When La4GaSi3 (Pmm2) is calculated with DFT (r2SCAN), the V/N is 27 A^3/atom. We ran r²SCAN+U, with Tb³⁺ and U = 5 eV on TbLiO2 (No. 62) (U: 5, valence: 3) and found that its position of the highest occupied 4f level (r2SCAN+U) is -0.1 eV and its lowest empty 4f level in r2SCAN+U is 6.1 eV. When La2NiZn (P21/m) is calculated with r²SCAN+rVV10, the mass density is 6.75 g/cm^3, the energy relative to competing phases is 26 meV/atom, the cohesive energy is 4.03 eV atom⁻¹ and the electronic DOS g(E_F) is 0.75 per eV per atom. We ran perturbation theory (r²SCAN) on niningerite (MgS) (temperature: 300, bands: hse06, carriers: holes, doping: 19) and found that its high-frequency dielectric constant used as input to AMSET is 4.9. When the (321) surface of Sm2TlTe (Fm-3m) is calculated with DFT (r2SCAN), the vacuum work function is 3.3 eV. When ZnO (No. 186) is calculated with r²SCAN with the gap of HSE06, with independent particles, the imaginary refractive index k of the film at 633 nm is 0.00 and the Re(ñ) of the film at 633 nm is 2.06. When CrN2 (No. 194) is calculated with Boltzmann equation in r²SCAN, the proportion of κ_L due to wave-like phonon tunnelling at 300 K (Boltzmann equation, r2SCAN) is 0.05 %, the anisotropy factor κ_lat(max)/κ_lat(min) at T = 300 K from the BTE with the r2SCAN meta-GGA is 1.23, the lowest principal lattice thermal conductivity at 300 K from the phonon Boltzmann equation with r2SCAN force constants is 165.84 W/(m K), the mean phonon Γ/ω at 300 K (r2SCAN BTE) is 0.19 % and the directionally averaged lattice contribution to the thermal conductivity at 300 K (DFT, r2SCAN) is 178.56 W/(m K). When GaMgAgTe3 (No. 8) is calculated with hybrid DFT (HSE06), the calculated minimum vertical gap between the valence and conduction bands is 1.09 eV. We ran r²SCAN+U+rVV10 on a RhBr3(011) slab (No. 62) and found that its γ_surf is 0.1 J/m2. We ran hybrid DFT (HSE06) on CuMgAs (No. 62) and found that its calculated minimum vertical gap between the valence and conduction bands is 0.57 eV. When an AlSrGeF(102) slab (No. 129) is calculated with DFT (r2SCAN), the VBM depth below vacuum is 3.1 eV. When CaLaMnNbO6 (P21) (temperature: 300) is calculated with r²SCAN+U, the four-phonon contribution to the total scattering rate of heat-carrying phonons at 300 K (BTE, r2SCAN+U) is 8.3 % and the MFP above which phonons contribute half of κ_L at 300 K from the Boltzmann transport equation with r²SCAN+U is 35.7 nm.